a-Si:H with C_H = 10 at.% (simulation cell: H12Si108), reaction Si-H + CH3OH → Si-OCH3 + H2 of one molecule with one Si-H bond, one 1.49 Å bond taken as representative, with the attacked Si bonded to 1 H and 3 Si and the leaving H bonded to 1 Si
functional: transition-state theory on r2SCAN+rVV10
remark: not checked against measurements; a learned potential made the glass; some cells of the glass have a lower form; no tunnelling or back reaction
log10 of the reaction rate per bond in s⁻¹ at 400 °C, in equilibrium with the gas at 1 bar: -8.1
log10 of the reaction rate per bond in s⁻¹ at 900 °C, in equilibrium with the gas at 1 bar: -2.7